Computed values

Si dangling bond (backed by two Si and one O) with As in place of the Si near the interface of SiO2 on Si0.75Ge0.25(001) strained to Si, 0.8 Å from interface 2 on the Si₀.₇₅Ge₀.₂₅ side; HISS (remark: one site in one model; not checked against measurements); passivation reaction energy (negative if exothermic) exchanging atoms with grey As and Si (Fermi level at mid-gap of Si0.75Ge0.25): 0.07 eV